| Crystal | Space group | Theory | Effective hole mass parallel to the ab plane [mₑ] | c-axis hole mass m$_h$,c [mₑ] |
|---|---|---|---|---|
| CdRb$_2$SiTe$_4$ | #121 | r2SCAN+rVV10 | 0.88 | 1.0 |